| compound | symmetry | theory | result |
|---|---|---|---|
| Li₂CoSiO₄ | I4̄ | PBE0 | PBE0 band gap 5.63 eV |
| KAuSe | P6̄m2 | r²SCAN+rVV10 | ΔE_f -0.74 eV per atom |
| B₂Se₃ | Pnma | r²SCAN+rVV10 | mean atomic volume 24.4 Å3/atom |
| Cs₂Cr₃P₃ | Amm2 | r²SCAN+rVV10 | largest local moment 2.71 μ_B; μ_0M 0.15 T; modulus of the electron spin polarization P(E_F) 40 %; lowest energy among non-FM spin configurations, referenced to FM -177.3 meV per magnetic atom |